DFT results

crystal & system & functional & minimum Si-Ru distance between adsorbate Si and surface Ru [Å] & minimum H-Ru distance between adsorbate H and surface Ru [Å] \\
\hline
SiH3Cl on unpassivated, bare Ru(0001) & coverage 0.99 per nm², reacted: split into SiCl (on Ru) and 3 × H (on Ru), 3 Si-H bonds opened & r2SCAN+rVV10 & 2.33 & 1.65 \\